{"formula": "Ba-La-Fe-Co compound Ba2La4FeCo", "sg": "#160", "case": "1 + 1 superlattice", "xc": "HISS", "average DOS within approximately ±0.4 eV of the Fermi level [states/eV per atom]": 0.856}
{"formula": "Hf-Zn compound Hf2Zn", "sg": "#139", "xc": "DFT (r2SCAN)", "volume per atom [Å3/atom]": 20}
{"formula": "Ni4AlGaSi2Ge4", "sg": "#1", "case": "2 + 2 superlattice", "xc": "DFT (r2SCAN)", "formation energy from the elements [eV/atom]": -0.3}
{"formula": "LiBaCaCuO4", "sg": "Pmmm", "case": "1 + 1 superlattice", "xc": "SevenNet-l3i5 (machine-learned potential)", "θD from the mean sound velocity [K]": 381.4}